Si(111), with one H on each top Si atom, etch step (*Si)3SiF + HF(g) + H2O(g) → (*Si)2SiF2 + *SiH + H2O(g) (HF breaking the Si-Si back bond, with H2O as the proton's relay), 1.15 nm² cell by ωB97M-V//r²SCAN+rVV10 (remark: r2SCAN+rVV10 missed its lab check on barriers; a lower path may exist; other bonds change too) → activation barrier (from the adsorbed state) 2.18 eV, transition-state energy (relative to the separated reactants) 1.42 eV, reverse barrier (from the adsorbed products) 2.27 eV